AlOsMn (P4/nmm), -1% uniaxial strain along [100] by HSE06 => density of states within about 0.2 eV of the Fermi level 0.455 states/eV per atom, energy relative to the unstrained cell 1.083 meV/atom, uniaxial stress, positive in tension -3.240 GPa
Au2ZrSr (P4/mmm), on the lattice of SrZrPt2 by r2SCAN+SOC => density of states within about 0.2 eV of the Fermi level 0.792 states/eV per atom, mean Fermi velocity 3.631 10⁵ m/s